Computed values

Within BEEF-vdW, the (100) BC2LaY surface (space group I4mm, #107) (5.6 Å thick film) (remark: doubtful: the cell's symmetry or starting geometry may have kept it from a lower structure) is found to have a workfunction of 3.86 eV.